Simulation summary

1. NbAl₆ (space group #12): LDA density of states within about 0.2 eV of the Fermi level 0.492 states/eV per atom